[vdW-DF2] HfF4 on the bare cobalt (0001) surface, molecular adsorption, coverage 1.19 nm⁻²: shortest Hf-Co bond length between adsorbate and surface = 3.08 Å
[HSE06 on r²SCAN+rVV10 geometries] HfO2:In (Pca2₁, 6.25% cation-site substitution, 1.56% of O sites vacant for charge balance), zero stress, one Hf30In2O63 SQS supercell, best unconstrained minimum-energy path found for switching 32 f.u.: calculated band gap (at the transition state) = 5.3 eV
[r²SCAN] a-InGaZnO (In:Ga:Zn = 2:3:1) with one O atom replaced by F, charge +1, as a fluoride ion, with F bonded to Ga at 1.91 Å, In at 2.30 Å, Ga at 2.34 Å (remark: a learned potential made the glass): harmonic wavenumber of the highest localised defect vibration (host immobilised) = 434 cm-1, AIM charge q(F) of that atom = -0.79 e
[HSE06 on r²SCAN+rVV10 geometries] parallel bilayer of WSi2N4 on MoSi2N4 in AbBcBbA CaAbAaC stacking, site letters run upward, cations lowercase and anions uppercase, layers constrained to equal in-plane lattice constants (remark: not checked against measurements): energy of the valence band top at the Gamma point measured from the vacuum level above = -5.566 eV, fraction of the VBM state localized on layer 1 from the bottom = 1 %, fraction of the VBM state localized on layer 2 from the bottom = 99 %, E_CBM at K w.r.t. the vacuum above the top surface = -3.629 eV, layer 1 character of the conduction-band minimum (bottom layer = 1) = 100 %, layer 2 character of the conduction-band minimum (bottom layer = 1) = 0.00 %
[rev-vdW-DF2] cyclo[CH2CHCHCHCHCH] ring on the Ru/Si termination of CsCl-type RuSi(110): net QTAIM charge on the adsorbate = -0.71 e, ΔWF on adsorption, 0.97 nm² per adsorbate = -0.90 eV, harmonic ν_max of the adsorbate = 3076 cm-1
[HSE06] amorphous indium gallium oxide (In:Ga = 1:1 in atomic ratio) with interstitial oxygen, at a site where it rests at charge 0 as a peroxide ion, with O bonded to Ga at 1.92 Å, Ga at 2.08 Å, In at 2.56 Å, and O bonded to Ga at 2.07 Å, In at 2.12 Å (remark: a learned potential made the glass; not checked against measurements, and a related check on crystals missed; one site in one model): (0/-2) level relative to the valence band maximum = 2.13 eV
[PBEsol] Al5W [P6_322, #182], r2SCAN-relaxed structure: specific Sharvin conductance, (0001) plane = 0.277 ×10¹⁵ S/m², specific Sharvin conductance, (10-10) plane = 0.320 ×10¹⁵ S/m², specific Sharvin conductance, (11-20) plane = 0.326 ×10¹⁵ S/m², specific Sharvin conductance, (10-11) plane = 0.307 ×10¹⁵ S/m²
[r²SCAN+rVV10] unsupported 6-cation-layer (001) slab cleaved from ferroelectric o-Hf0.5Zr0.5O2 (Pca21), polar axis c, Hf and Zr in alternate planes, with 2 × (OH⁻ added on the positive face and H⁺ added on the negative face) per 26 Å² cell, faces named by its polarization as cut (remark: not checked against measurements; the film left that phase as it relaxed, and what it became depends on the search): average bond length d_avg in cation layer 1 counted from the face on the positive side of the polarization = 2.115 Å, average bond length d_avg in cation layer 2 counted from the face on the positive side of the polarization = 2.130 Å, average bond length d_avg in cation layer 3 counted from the face on the positive side of the polarization = 2.133 Å, average bond length d_avg in cation layer 4 counted from the face on the positive side of the polarization = 2.133 Å, average bond length d_avg in cation layer 5 counted from the face on the positive side of the polarization = 2.130 Å, average bond length d_avg in cation layer 6 counted from the face on the positive side of the polarization = 2.115 Å
[r²SCAN on r²SCAN+rVV10 geometries] hydrogenated amorphous silicon carbonitride (SiCN:H) with 39% H (modelled as Si36N22C28H54), reaction Si-N + H2S → Si-SH + H-N of one molecule with one Si-N bond, at one 1.71 Å bond picked for a low transition state, with the attacked Si bonded to 4 N, and the leaving N to 1 H and 2 Si at angles of 112° and 127° to the bond (remark: barely checked against measurements; the glass is a bond-switching model; probably about 0.2 eV too low, to judge by coupled cluster on molecules; the attacked bond doesn't fully break; a higher saddle may lie on the way; the product is barely a minimum): ΔE‡ (relative to the separated gas molecule and glass) = 0.47 eV, Ea (from the molecule's lowest state next to the bond) = 0.58 eV
[PBE0-D3(BJ)/SMD//B3LYP-D4 with no outer waters] the aqueous conversion of [Ti(C2H3O3)(OH)3(H2O)] (distorted octahedral, singlet, ligand bound by 1 alcohol OH and 1 carboxyl O, protonated at coordinated alcohol O) to [Ti(C2H2O3)(OH)2(H2O)2] (octahedral, singlet, ligand bound by 1 alcohol O and 1 carboxyl O), balanced by liquid water; ligand, in any protonation state: glycolate (remark: not checked against measurements): change in standard Gibbs free energy at 25 °C = -7.1 kJ mol⁻¹
[r²SCAN on HSE06 geometries] monoclinic HfO2 [P2_1/c, #14], substitutional Cr on the Hf site, charge +1, spin 1/2, about C1 symmetry, nucleus: O with 1 Cr at 1.83 Å and 2 Hf at 2.10 to 2.12 Å, 1.83 Å from the atom with the most spin (remark: in a test radical the isotropic part was over 25% off the all-electron value): isotropic hyperfine interaction with the oxygen-17 nucleus = 3.31 MHz, electron–nuclear dipolar coupling constant T for ¹⁷O (A∥ = A_iso + 2T) = -5.66 MHz
[PBE0-D3(BJ)] gas-phase reaction Nb(NtBu)(NEt2)3 + H2O → Nb(NtBu)(NEt2)2(OH) + HNEt2 (remark: not checked against measurements; the reactants first form a complex; the barrier from the reactants' complex may be much higher): enthalpy of activation, ΔH‡, at T = 298 K for a single step, with separated reactants as the zero of enthalpy = -8.6 kJ mol⁻¹, activation entropy ΔS‡ at 298 K and 1 bar, elementary step, referenced to the isolated reactants = -179 J/(mol K)
[r²SCAN with HSE06 band edges] β-Ga2O3, Mo interstitial defect (remark: a lower state may be missing; an unsure finite-size correction): ZPL position for electron capture by a center of charge +5 = 2.76 eV, reorganization energy for electron capture by the q = +5 defect = 0.89 eV, average phonon energy for electron capture in charge state +5 = 81 meV, Huang–Rhys factor S (lower bound, electron capture, q = +5) = 11.1, classical energy barrier to non-radiative electron capture by the defect in charge state +5 = 0.98 eV, full width at half maximum of the emission band at 300 K for electron capture at charge +5 = 0.66 eV
[harmonic transition-state theory on rev-vdW-DF2] Ru(10-11): C2H2* → 2 CH* (remark: this method missed its lab check on barriers): log10 k_fwd (s⁻¹) at 200 °C = 9.4, log10 k_fwd (s⁻¹) at 300 °C = 10.0, log10 k_fwd (s⁻¹) at 400 °C = 10.5, log10 of the reverse rate constant in s⁻¹ at 300 °C, per site at unit coverages = -1.0, log10 of the reactive sticking coefficient at 300 °C = 0.0
[PBE0-D3(BJ)//ωB97X-D3(BJ)] gaseous GeMe2(vinyl), name: dimethyl(vinyl)germanium (remark: not checked against measurements): IP_vert = 7.10 eV, first adiabatic ionization energy = 6.21 eV, EA (vertical) = 0.62 eV, adiabatic electron affinity = 1.23 eV, anion vertical electron detachment energy (VEDE) = 1.78 eV
[PBEsol] wurtzite GaN with substitutional Mg (8.33% of cations) and substitutional O (8.33% of anions), fully relaxed, single Ga44Mg4N44O4 SQS (remark: not checked against measurements): unit-cell dimension a = 3.195 Å, cell parameter c = 5.192 Å
[HSE06 (partly with r²SCAN force constants) + T-matrix and Boltzmann transport] beta-Si3N4 [P63/m], O on N's site, 2c (on the threefold axis) N site, charge -1, no free-carrier scattering, 1e20 defects/cm³, averaged over directions (remark: the same calculation in r2SCAN missed its lab check on dopants that give free carriers; the defect's scattering is probably a little low; this method makes the pure crystal's conductivity far too high): increase in inverse thermal conductivity at 300 K = 4.0 m K/kW
[PBEsol ΔSCF on r²SCAN geometries] a-Al2O3 between two Mo(110) contacts (6.2 extra O/nm²), Al atom (bonded to 6 O at 1.88 to 2.02 Å; 3.0 Å into the amorphous Al2O3 from the electrode's outer plane) in a stack (remark: atoms' shifts narrowly missed their lab check; one small model of the interface; the stack has a lower, rebuilt form; the shift's zero is unsure by a few tenths of an eV; the frozen core made Al's shifts 12% off in test molecules): ΔBE(Al 2p) vs. the mean in amorphous Al2O3 at 3–5.5 Å from the metal = -0.15 eV, initial-state shift of the aluminum 2p binding energy from its average in the amorphous Al2O3 at distances of 3 to 5.5 Å from the metal = 0.07 eV, final-state term of ΔEB(Al 2p) relative to the mean line 3–5.5 Å from the metal in a-Al2O3 = -0.22 eV
[harmonic transition-state theory on rev-vdW-DF2] splitting of adsorbed SiBrI3 into adsorbed SiBrI2 and one iodine adatom on the silicon-terminated (210) face of TiSi (axis lengths b < c < a) (remark: this method missed its lab check on barriers; an adsorbate has partly split; it probably has a faster way to split; further bonds break past the saddle): log10 k_fwd (s⁻¹) at 200 °C = 10.7, log10 k_fwd (s⁻¹) at 300 °C = 11.0, log10 k_fwd (s⁻¹) at 400 °C = 11.2
[ωB97M-V/SMD//B3LYP-D4 with no outer waters] the aqueous conversion of [GaF3(OH)(H2O)2]⁻ (octahedral, singlet) to [GaF3(OH)]⁻ (tetrahedral, singlet), balanced by liquid water (remark: not checked against measurements): change in standard Gibbs free energy at 25 °C = -35.0 kJ mol⁻¹
[r²SCAN+rVV10] zinc- and titanium-codoped wurtzite GaN, with 8.33% and 8.33% of cation sites occupied, respectively, (0001) film, -2% biaxial strain, one Ga40Zn4Ti4N48 SQS (remark: the same calculation in HSE06 missed its lab check): calculated band gap (counting any defect levels) = 1.8 eV
[r²SCAN+rVV10 on r²SCAN geometries] interstitial Rh in organosilicate glass (SiCOH) with a methyl-to-Si ratio of 1, q = +1, EF = Eg/2 above the VBM, average of the lowest-energy sites of all cells (remark: not checked against measurements; the glass is a bond-switching model): solution energy relative to bulk Rh = 3.97 eV, solution energy referenced to the isolated Rh atom = -1.81 eV
[rev-vdW-DF2] CH3C(CH2)NH2 on Cu(111): minimum adsorbate–surface C–Cu distance = 2.22 Å, largest C-C bond length inside the adsorbate = 1.50 Å, C-N bond length of the adsorbed species = 1.35 Å
[RPBE//rev-vdW-DF2] dissociation of adsorbed AlH(N(CH3)3) into adsorbed AlH and adsorbed N(CH3)3 on Al/Ni-terminated NiAl(110): energy barrier for the surface reaction from the adsorbed initial state = 0.49 eV